{"compound": "Pt(111), with a quarter layer of O in fcc hollows (2×2)", "system": "reaction Ru(dmbd)(CO)3 → C9H9O3Ru* + H* (dissociative adsorption; dmbd = 2,3-dimethylbutadiene), slab model with a 1.07 nm² lateral cell", "method": "r²SCAN+rVV10", "remark": "its electronic state is in doubt", "ZPE(TS) − ZPE(adsorbed state) [eV]": -0.19, "ZPE correction to the apparent activation barrier, measured from the separated reactants [eV]": -0.19, "ΔZPE of reaction (separated reactants → product) [eV]": -0.14}
{"compound": "cubic Y2O3", "space_group": "Ia-3", "system": "Au on Y's site, on the 24d site with 6 O neighbours at a mean 2.28 Å", "method": "DFT-HSE06", "remark": "spin-orbit coupling matters here, and is left out; less sure for a partly filled d or f shell; a charge may not be stable; the host's gap may be too narrow", "E(+/0) - E_VBM [eV]": 1.04, "E_CBM - E(+/0) [eV]": 4.61}
{"compound": "gaseous RuH2(CO)4", "system": "name: tetracarbonyldihydridoruthenium", "method": "ωB97M-V//ωB97X-D3(BJ)", "E(cation, rearranged minimum) − E(cation, neutral geometry) [eV]": -1.66}
{"compound": "aluminum vacancy defect on the (100)-oriented surface of CsCl-type ScAl terminated by Al atoms", "system": "unreconstructed surface, lowest-energy termination", "method": "RPBE", "remark": "not checked against measurements", "effective formation energy, measured from the perfectly stoichiometric bulk crystal at 300 °C [eV]": 0.34}